Computed values

crystal; space group; theory; bulk modulus B [GPa]
Mg₂Cd₃STe₄; R3m; PET-MAD-S 1.6 (machine-learned potential); 40
Al2SiTe; I-42d; PBEsol; 57
Mo2MnV2Co; C2/m; PBEsol; 262
Pd₄Mg₃Al; Im3̄m; PBEsol; 122
Ba₃Sr₃Ir₃AlGa₂; Cm; PBEsol; 24
Mn2PtNi9; P-3m1; SevenNet-0 (machine-learned potential); 197
HfSc₇As₄; I4̄2m; PBEsol; 96
BaAl₂Ga₂O₇; P6₃/m; MACE-MPA-0 (machine-learned potential); 139
In₃Ga; Pm3̄m; PBEsol; 49
Ca₆SiGeN₆; R3; PBEsol; 85
BaNiGe; P4/nmm; PBEsol; 23
PdPt5Ge3; Amm2; PET-OMat-S (machine-learned potential); 171